Relaxed structures from a DFT study of the step SiH2Cl2 → SiH2Cl* + Cl* on bare Mo(110)

They can include metastable forms, forms that only their symmetry keeps from distorting, and reference structures, such as a clean host or a free molecule. Many lattices were held, and may come from another functional. Learned potentials proposed many of the starting structures, and made any amorphous part.

A slab (2 Cl, 2 H, 64 Mo and 1 Si atoms), relaxed in r2SCAN+rVV10 with the first 32 atoms held:
69
Lattice="10.8912 0 0 -3.6304 10.2683 0 0 0 21" pbc="T T F"
Mo 0.908 1.284 4.75
Mo 3.63 1.284 4.75
Mo 6.353 1.284 4.75
Mo 9.076 1.284 4.75
Mo 0 3.851 4.75
Mo 2.723 3.851 4.75
Mo 5.446 3.851 4.75
Mo 8.168 3.851 4.75
Mo -0.908 6.418 4.75
Mo 1.815 6.418 4.75
Mo 4.538 6.418 4.75
Mo 7.261 6.418 4.75
Mo -1.815 8.985 4.75
Mo 0.908 8.985 4.75
Mo 3.63 8.985 4.75
Mo 6.353 8.985 4.75
Mo 0 0 6.973
Mo 2.723 0 6.973
Mo 5.446 0 6.973
Mo 8.168 0 6.973
Mo -0.908 2.567 6.973
Mo 1.815 2.567 6.973
Mo 4.538 2.567 6.973
Mo 7.261 2.567 6.973
Mo -1.815 5.134 6.973
Mo 0.908 5.134 6.973
Mo 3.63 5.134 6.973
Mo 6.353 5.134 6.973
Mo -2.723 7.701 6.973
Mo 0 7.701 6.973
Mo 2.723 7.701 6.973
Mo 5.446 7.701 6.973
Mo 0.907 1.286 9.22
Mo 3.644 1.274 9.171
Mo 6.357 1.293 9.203
Mo 9.061 1.275 9.176
Mo 0.003 3.848 9.21
Mo 8.177 3.845 9.214
Mo 2.72 3.85 9.22
Mo 5.456 3.866 9.173
Mo -0.9 6.411 9.214
Mo 1.818 6.434 9.176
Mo 4.533 6.419 9.211
Mo 7.262 6.417 9.206
Mo -1.826 8.969 9.173
Mo 0.899 8.978 9.203
Mo 3.622 8.991 9.209
Mo 6.35 8.989 9.211
Mo 8.165 0.007 11.331
Mo 1.842 2.547 11.336
Mo 7.293 2.558 11.321
Mo 6.357 5.135 11.323
Mo 3.63 5.158 11.313
Mo 9.002 5.186 11.332
Mo 0.02 7.673 11.321
Mo 2.714 7.702 11.331
Mo 5.44 7.705 11.327
Mo 8.169 7.697 11.323
Mo 7.238 10.261 11.313
Mo 4.538 2.588 11.37
Mo 9.964 2.572 11.36
Mo 0.896 5.151 11.36
Mo 1.851 10.243 11.401
Mo -0.927 10.261 11.37
H 2.401 0.433 13.143
H 4.022 2.726 13.143
Si 4.018 1.009 13.239
Cl 0.533 3.473 13.275
Cl 4.067 0.975 15.292

A slab (2 Cl, 2 H, 64 Mo and 1 Si atoms), relaxed in rev-vdW-DF2 with the first 32 atoms held:
69
Lattice="10.8912 0 0 -3.6304 10.2683 0 0 0 21" pbc="T T F"
Mo 0.908 1.284 4.75
Mo 3.63 1.284 4.75
Mo 6.353 1.284 4.75
Mo 9.076 1.284 4.75
Mo 0 3.851 4.75
Mo 2.723 3.851 4.75
Mo 5.446 3.851 4.75
Mo 8.168 3.851 4.75
Mo -0.908 6.418 4.75
Mo 1.815 6.418 4.75
Mo 4.538 6.418 4.75
Mo 7.261 6.418 4.75
Mo -1.815 8.985 4.75
Mo 0.908 8.985 4.75
Mo 3.63 8.985 4.75
Mo 6.353 8.985 4.75
Mo 0 0 6.973
Mo 2.723 0 6.973
Mo 5.446 0 6.973
Mo 8.168 0 6.973
Mo -0.908 2.567 6.973
Mo 1.815 2.567 6.973
Mo 4.538 2.567 6.973
Mo 7.261 2.567 6.973
Mo -1.815 5.134 6.973
Mo 0.908 5.134 6.973
Mo 3.63 5.134 6.973
Mo 6.353 5.134 6.973
Mo -2.723 7.701 6.973
Mo 0 7.701 6.973
Mo 2.723 7.701 6.973
Mo 5.446 7.701 6.973
Mo 0.906 1.286 9.217
Mo 3.644 1.274 9.167
Mo 6.356 1.294 9.198
Mo 9.061 1.277 9.173
Mo 0.003 3.848 9.206
Mo 8.175 3.845 9.209
Mo 2.72 3.851 9.218
Mo 5.455 3.864 9.17
Mo -0.9 6.413 9.209
Mo 1.816 6.434 9.173
Mo 4.533 6.419 9.208
Mo 7.26 6.418 9.201
Mo -1.825 8.971 9.17
Mo 0.899 8.978 9.198
Mo 3.624 8.989 9.203
Mo 6.351 8.989 9.208
Mo 8.165 0.008 11.329
Mo 1.849 2.543 11.321
Mo 7.292 2.562 11.316
Mo 6.356 5.137 11.322
Mo 3.632 5.16 11.306
Mo 8.999 5.188 11.322
Mo 0.015 7.673 11.316
Mo 2.714 7.702 11.329
Mo 5.441 7.704 11.323
Mo 8.166 7.698 11.322
Mo 7.236 10.258 11.306
Mo 4.541 2.586 11.362
Mo 9.96 2.581 11.354
Mo 0.887 5.152 11.354
Mo 1.862 10.235 11.384
Mo -0.925 10.259 11.362
H 2.435 0.422 13.158
Si 4.059 0.98 13.249
H 4.044 2.697 13.158
Cl 0.556 3.457 13.265
Cl 4.131 0.929 15.318

A slab (2 Cl, 2 H, 64 Mo and 1 Si atoms), relaxed in PBEsol with the first 32 atoms held:
69
Lattice="10.8912 0 0 -3.6304 10.2683 0 0 0 21" pbc="T T F"
Mo 0.908 1.284 4.75
Mo 3.63 1.284 4.75
Mo 6.353 1.284 4.75
Mo 9.076 1.284 4.75
Mo 0 3.851 4.75
Mo 2.723 3.851 4.75
Mo 5.446 3.851 4.75
Mo 8.168 3.851 4.75
Mo -0.908 6.418 4.75
Mo 1.815 6.418 4.75
Mo 4.538 6.418 4.75
Mo 7.261 6.418 4.75
Mo -1.815 8.985 4.75
Mo 0.908 8.985 4.75
Mo 3.63 8.985 4.75
Mo 6.353 8.985 4.75
Mo 0 0 6.973
Mo 2.723 0 6.973
Mo 5.446 0 6.973
Mo 8.168 0 6.973
Mo -0.908 2.567 6.973
Mo 1.815 2.567 6.973
Mo 4.538 2.567 6.973
Mo 7.261 2.567 6.973
Mo -1.815 5.134 6.973
Mo 0.908 5.134 6.973
Mo 3.63 5.134 6.973
Mo 6.353 5.134 6.973
Mo -2.723 7.701 6.973
Mo 0 7.701 6.973
Mo 2.723 7.701 6.973
Mo 5.446 7.701 6.973
Mo 3.645 1.273 9.136
Mo 9.059 1.275 9.149
Mo 5.458 3.867 9.144
Mo 1.818 6.436 9.149
Mo -1.827 8.968 9.144
Mo 0.904 1.286 9.194
Mo 6.357 1.293 9.176
Mo 0.005 3.847 9.181
Mo 8.176 3.844 9.186
Mo 2.719 3.852 9.194
Mo -0.899 6.413 9.186
Mo 4.532 6.419 9.186
Mo 7.261 6.418 9.178
Mo 0.9 8.978 9.175
Mo 3.622 8.991 9.182
Mo 6.35 8.989 9.185
Mo 8.163 0.01 11.274
Mo 1.853 2.54 11.281
Mo 4.544 2.587 11.304
Mo 7.295 2.565 11.265
Mo 9.962 2.582 11.299
Mo 0.886 5.149 11.299
Mo 6.358 5.139 11.267
Mo 3.633 5.161 11.255
Mo 9 5.188 11.271
Mo 0.014 7.669 11.264
Mo 2.712 7.703 11.274
Mo 5.44 7.705 11.267
Mo 8.166 7.695 11.267
Mo 1.855 10.24 11.337
Mo -0.924 10.256 11.303
Mo 7.236 10.257 11.255
H 2.347 0.425 13.054
H 4.011 2.779 13.054
Si 3.996 1.024 13.159
Cl 0.541 3.468 13.166
Cl 3.996 1.025 15.218
